First-principles data

RPBE gives copper at the Σ7 (321)[1̄11] symmetric tilt grain boundary in body-centered cubic molybdenum (Γ = 1/0.93 atoms/nm²) (remark: only its sign in r2SCAN was checked against measurements) a Δ(2γ_int) per solute atom in the Rice-Wang model, solute at its most stable site on either fracture surface (negative = embrittling) of -0.42 eV.
B3LYP-D4/C-PCM with no outer waters gives [La(HO₂)(H₂O)₇]2+ in water (distorted capped square antiprismatic, singlet, ligand bound by 1 O and 1 OH, protonated at coordinated O; ligand, in any protonation state: peroxide) a highest harmonic vibrational frequency of 3843 1/cm.
r2SCAN + Landauer transport predicts that the fcc Cu(111) / ~10 Å melt-quenched Ta₂N / fcc Cu(111) junction (mean of 3 small samples, listed from the bottom up, close-packed rows parallel, the two leads twinned) (remark: this method missed its lab check on sharp joins of pure metals; a learned potential made the glass) has an AR of 2.77 fΩ m².
RPBE predicts that a cluster of 6 Ag atoms on the clean W termination of WC(0001) (adsorbed without reacting with the surface) (remark: the same calculation in r2SCAN+rVV10 missed its lab check; a larger cell may hold a lower, longer shape) has an energy of the heaped or upright form less the flat-lying form of 0.27 eV.
r2SCAN ΔSCF predicts that a metal with a share of the trapped electrons at an O vacancy (charge 0) in amorphous indium-gallium oxide (1:1 In:Ga) (remark: not checked against measurements; a learned potential made the glass; some sites may ionize in a larger cell; some sites aren't minima in HSE06; some sites include a lasting rearrangement of the glass) has a mean In 3d core-level binding-energy shift over 17 In sites (relative to the In mean in the defect-free film) of -0.33 eV, a lowest In 3d chemical shift from the mean indium binding energy in the defect-free film (17 sites where the atom is indium) of -0.82 eV, a highest indium 3d binding-energy shift among the 17 sites occupied by indium, with that element's mean in the defect-free film taken as zero of 0.19 eV, a site-to-site variation (1σ) in the In 3d core-level shift across the 17 sites where the atom in question is In of 0.26 eV, a mean In 3d core-level binding-energy shift over the 12 sites bonded to 4 O (relative to the In mean in the defect-free film) of -0.31 eV and a mean In 3d core-level binding-energy shift over the 3 sites bonded to 5 O (relative to the In mean in the defect-free film) of -0.46 eV.
r2SCAN-D4//ωB97X-D3(BJ) predicts that the gas-phase dissociative electron attachment e⁻ + Ru(dmpd)2 → Ru(dmpd)⁻ + dmpd (dmpd: 2,4-dimethylpentadienyl) (remark: not checked against measurements) has an Eth (thermochemical, 0 K) of 3.86 eV.
B2GP-PLYP-D3(BJ)//ωB97X-D3(BJ) predicts that gaseous ZnMe2 (name: dimethylzinc) (remark: not checked against measurements) has an adiabatic IE of 8.92 eV.
r2SCAN-D4//ωB97X-D3(BJ) predicts that gaseous Mg(NH2) (name: amidomagnesium) (remark: not checked against measurements) has a vertical ionisation energy (VIE) of 7.23 eV, an adiabatic IE of 7.18 eV, an EA (vertical) of 0.85 eV, an adiabatic electron affinity of 0.91 eV and an anion VDE of 0.93 eV.
HSE06 on r2SCAN+rVV10 geometries predicts that polar o-ZrO₂ with 12.5% of the cations replaced by Sb and 3.12% of the O sites left vacant as compensation (no applied stress, one quasirandom Zr₂₈Sb₄O₆₂ supercell, lowest-energy route found for polarity inversion of 32 f.u., path unconstrained) has a computed Eg (at the transition state) of 3.26 eV.
ωB97M-V//ωB97X-D3(BJ) gives gaseous MoCp(CO)(NO) (name: carbonyl(cyclopentadienyl)(nitrosyl)molybdenum) a Mo 4d character of the orbital vacated on vertical ionization of 70 %, a C 2p character of the orbital vacated on vertical ionization of 17 %, an O 2p character of the orbital vacated on vertical ionization of 9 % and an rms radius of the hole orbital for vertical ionization of 1.7 Å.
rev-vdW-DF2 gives the elementary step CH₃C(CH₃)C(CH₃)CH₃* + * → CH₃C(CH₂)C(CH₃)CH₃* + H* on Ru(0001) (remark: not checked against measurements) a ΔrE for separately adsorbed species of -0.64 eV.
scalar-relativistic r2SCAN predicts that the oxygen–iodine neutral-atom pair in isolation (lowest-energy state found, ratio of the interatomic potential to the unscreened nuclear repulsion) (remark: not checked against measurements) has a screening function χ at an internuclear separation of 1.8 Å of -0.000790.